Computed values

r²SCAN predicts that orthorhombic Ga<sub>4</sub>P<sub>2</sub>AsSb [Amm2, no. 38] ([100] axis strained uniaxially by -3%) has an E<sub>strained</sub> − E<sub>unstrained</sub> of 8.516 meV atom⁻¹ and a uniaxial stress (tension positive) of -4.033 GPa.

PBE+D3(BJ) predicts that trigonal Te (+1.5% biaxial strain in (0001), no Poisson relaxation) has an E<sub>strained</sub> − E<sub>unstrained</sub> of 2.713 meV atom⁻¹ and a direction-averaged in-plane stress σ<sub>ip</sub> (positive for tension) of 0.891 GPa.